First-principles data

Calculations on the C$_{Si}$–C$_{i}$ complex in Si (charge -1, spin 1/2, about C2v symmetry, nucleus: Si with 4 Si at 2.34 to 2.36 Å, 3.43 Å from the atom with the most spin, mean of 4 alike) with HSE06 hybrid DFT (remark: the isotropic part lacks core polarization) yield an isotropic ²⁹Si hyperfine parameter A$_{iso}$ of -32.6 MHz and an anisotropic part b of the silicon-29 hyperfine interaction (where A∥ = a + 2b) of -3.14 MHz.